{"formula": "scheelite scandium vanadate", "case": "+1% biaxial strain in the (110) plane", "xc": "PBEsol", "strain energy Es [meV/atom]": 0.823, "average in-plane stress (tensile positive) [GPa]": 1.309}
{"formula": "GaAl5P5As", "sg": "No. 8", "case": "-1% biaxial strain in the (001) plane", "xc": "PET-OMAD-S (machine-learned potential)", "strain energy Es [meV/atom]": 2.110, "average in-plane stress (tensile positive) [GPa]": -1.635}
{"formula": "Ag2CdGeS4", "sg": "I-42m", "case": "+2% uniaxial strain along [100]", "xc": "PET-OMat-S (machine-learned potential)", "strain energy Es [meV/atom]": 0.841, "axial stress under uniaxial loading (tensile positive) [GPa]": 0.578}
{"formula": "Ba3Ti2O7", "sg": "No. 42", "case": "-1.5% uniaxial strain along [010]", "xc": "PBEsol", "strain energy Es [meV/atom]": 1.624, "axial stress under uniaxial loading (tensile positive) [GPa]": -2.483}
{"formula": "CdZnSeTe", "sg": "No. 25", "case": "+1% biaxial strain in the (001) plane", "xc": "PET-MAD-S 1.6 (machine-learned potential)", "strain energy Es [meV/atom]": 0.952, "average in-plane stress (tensile positive) [GPa]": 0.519}
{"formula": "platinum", "sg": "No. 225", "case": "+2.25% biaxial strain in the (111) plane", "xc": "PET-OMAD-S (machine-learned potential)", "strain energy Es [meV/atom]": 10.96, "average in-plane stress (tensile positive) [GPa]": 5.210}
{"formula": "LaZnPO", "sg": "No. 166", "case": "-3% uniaxial strain along [11-20]", "xc": "r2SCAN+D3(BJ)", "strain energy Es [meV/atom]": 8.047, "axial stress under uniaxial loading (tensile positive) [GPa]": -4.724}
{"formula": "Zr2N2Se", "sg": "No. 194", "case": "-0.5% biaxial strain in the (0001) plane", "xc": "PET-OMAD-S+D3(BJ) (machine-learned potential)", "strain energy Es [meV/atom]": 0.821, "average in-plane stress (tensile positive) [GPa]": -1.843}
{"formula": "Mg2Zn3S4Te", "sg": "No. 160", "case": "+0.75% biaxial strain in the (0001) plane", "xc": "SevenNet-0 (machine-learned potential)", "strain energy Es [meV/atom]": 0.838, "average in-plane stress (tensile positive) [GPa]": 0.764}
{"formula": "ditungsten nitride", "sg": "No. 194", "case": "-0.8% biaxial strain in the (0001) plane", "xc": "PET-OMAD-S (machine-learned potential)", "strain energy Es [meV/atom]": 2.646, "average in-plane stress (tensile positive) [GPa]": -4.547}
{"formula": "Ca6ZrSe8", "sg": "No. 225", "case": "-1.2% biaxial strain in the (111) plane", "xc": "PBEsol", "strain energy Es [meV/atom]": 2.046, "average in-plane stress (tensile positive) [GPa]": -1.054}
{"formula": "trigonal lithium niobate", "case": "-1% biaxial strain in the (0001) plane", "xc": "r2SCAN", "strain energy Es [meV/atom]": 1.551, "average in-plane stress (tensile positive) [GPa]": -2.392}
{"formula": "Mg2Cd3S4Se", "sg": "No. 160", "case": "+0.75% biaxial strain in the (10-10) plane", "xc": "r2SCAN", "strain energy Es [meV/atom]": 0.715, "average in-plane stress (tensile positive) [GPa]": 0.610}
{"formula": "InSbS3", "sg": "No. 12", "case": "-1% biaxial strain in the (100) plane", "xc": "r2SCAN+D3(BJ)", "strain energy Es [meV/atom]": 1.704, "average in-plane stress (tensile positive) [GPa]": -1.114}
{"formula": "MgCd2Be2Te5", "sg": "No. 119", "case": "+1.12% shear strain between [001] and [110]", "xc": "PET-OMat-S (machine-learned potential)", "strain energy Es [meV/atom]": 0.257, "shear stress [GPa]": 0.242}
{"formula": "Fe7Al2", "sg": "P-3m1", "case": "+3.6% biaxial strain in the (0001) plane, other dimensions held", "xc": "MACE-MPA-0 (machine-learned potential)", "strain energy Es [meV/atom]": 37.81, "average in-plane stress (tensile positive) [GPa]": 12.84}
{"formula": "rhombohedral germanium telluride", "case": "+1% uniaxial strain along [1-100]", "xc": "WC", "strain energy Es [meV/atom]": 0.611, "axial stress under uniaxial loading (tensile positive) [GPa]": 0.736}
{"formula": "Ba3In2O6", "sg": "No. 139", "case": "+1% biaxial strain in the (110) plane", "xc": "r2SCAN", "strain energy Es [meV/atom]": 2.134, "average in-plane stress (tensile positive) [GPa]": 1.935}
{"formula": "Li2AgBiBr6", "sg": "No. 146", "case": "+3% biaxial strain in the (0001) plane, other dimensions held", "xc": "PBEsol", "strain energy Es [meV/atom]": 7.951, "average in-plane stress (tensile positive) [GPa]": 1.481}
{"formula": "InCl", "sg": "Cmcm", "case": "+1.5% biaxial strain in the (001) plane", "xc": "r2SCAN", "strain energy Es [meV/atom]": 0.625, "average in-plane stress (tensile positive) [GPa]": 0.218}
{"formula": "SnGeO4", "sg": "No. 119", "case": "-2.4% biaxial strain in the (001) plane, other dimensions held", "xc": "SG4", "strain energy Es [meV/atom]": 18.68, "average in-plane stress (tensile positive) [GPa]": -10.47}
{"formula": "SiN2", "sg": "Pa-3", "case": "-2% uniaxial strain along [111]", "xc": "GFN1-xTB (tight binding)", "strain energy Es [meV/atom]": 6.168, "axial stress under uniaxial loading (tensile positive) [GPa]": -12.89}
{"formula": "B2NP", "sg": "No. 115", "case": "-2% biaxial strain in the (001) plane", "xc": "PBEsol", "strain energy Es [meV/atom]": 11.43, "average in-plane stress (tensile positive) [GPa]": -10.75}
{"formula": "SrLaAsS", "sg": "R3m", "case": "+5.4% shear strain between [11-20] and [0001]", "xc": "r2SCAN", "strain energy Es [meV/atom]": 11.21, "shear stress [GPa]": 2.288}
{"formula": "SnHfSiGeO7", "sg": "No. 1", "case": "-3.6% uniaxial strain along [001], other dimensions held", "xc": "PET-OMAD-S (machine-learned potential)", "strain energy Es [meV/atom]": 7.695, "axial stress under uniaxial loading (tensile positive) [GPa]": -5.246}
{"formula": "InAl3Sb2As2", "sg": "No. 8", "case": "-1.6% biaxial strain in the (010) plane", "xc": "r2SCAN+D4", "strain energy Es [meV/atom]": 5.544, "average in-plane stress (tensile positive) [GPa]": -2.069}
{"formula": "Rb3TlCl4", "sg": "No. 139", "case": "+3% biaxial strain in the (100) plane", "xc": "PBEsol", "strain energy Es [meV/atom]": 7.675, "average in-plane stress (tensile positive) [GPa]": 1.096}
{"formula": "aluminum nitride", "sg": "No. 225", "case": "+2.4% biaxial strain in the (001) plane", "xc": "PET-OMat-S (machine-learned potential)", "strain energy Es [meV/atom]": 11.71, "average in-plane stress (tensile positive) [GPa]": 9.025}
{"formula": "NaGeCl3", "sg": "No. 161", "case": "+0.75% biaxial strain in the (0001) plane", "xc": "r2SCAN", "strain energy Es [meV/atom]": 0.154, "average in-plane stress (tensile positive) [GPa]": 0.110}
{"formula": "PNO", "sg": "I212121", "case": "+1.6% uniaxial strain along [100], other dimensions held", "xc": "PBEsol", "strain energy Es [meV/atom]": 1.204, "axial stress under uniaxial loading (tensile positive) [GPa]": 1.912}
{"formula": "SnSi3", "sg": "No. 63", "case": "-2.25% biaxial strain in the (100) plane", "xc": "PBEsol", "remark": "doubtful", "strain energy Es [meV/atom]": 8.400}
{"formula": "Pt2Ni2CuRu3", "sg": "No. 69", "case": "+2% biaxial strain in the (001) plane, other dimensions held", "xc": "PET-MAD-S 1.6 (machine-learned potential)", "strain energy Es [meV/atom]": 16.01, "average in-plane stress (tensile positive) [GPa]": 9.355}